formula, symmetry, system, method, surface energy σ [J/m2]
Zr2TiZn3(101) surface, "P4/mmm, no. 123", 9.2 Å film, r2SCAN+SOC, 2.08
Co3Ag2Al, C2/m, "(100) surface, 12.2 Å film", EAM (force field), 1.48